First-principles data

When a pair made of C on the O site and Hf on the Zr site in monoclinic zirconium(IV) oxide (P2₁/c) (charge +1, spin 1/2, on the O site with 3 Zr at a mean 2.09 Å, about C1 symmetry, nucleus: Zr with 7 O at 2.04 to 2.29 Å, 3.15 Å from the atom with the most spin) is calculated with DD-PBE0 on HSE06 geometries, the quadrupole coupling eQVzz/h of ⁹¹Zr is -27.5 MHz and the net spin on the atom (in its Voronoi cell) is 0.013 electrons.
When a pair made of La on the Hf site and La on the Zr site in ordered Hf₀.₅Zr₀.₅O₂ (Pc) (polar orthorhombic phase, Hf and Zr in alternate (001) planes, charge -1, spin 1/2, about C1 symmetry, nucleus: Zr with 7 O at 2.03 to 2.26 Å, 2.26 Å from the atom with the most spin) is calculated with r2SCAN on HSE06 geometries (remark: this charge is never the stable one; the defect's images may have set the spin's place), the quadrupole coupling eQVzz/h of ⁹¹Zr is -33.1 MHz and the net spin on the atom (in its Voronoi cell) is -0.005 electrons.
When a pair made of La on the Zr site and an O-site vacancy in zircon (ZrSiO₄) (charge -2, spin 1/2, about Cs symmetry, nucleus: Zr with 7 O at 2.13 to 2.32 Å, with the most spin) is calculated with DD-PBE0 on HSE06 geometries (remark: not checked against measurements), the quadrupole coupling eQVzz/h of ⁹¹Zr is 23.3 MHz.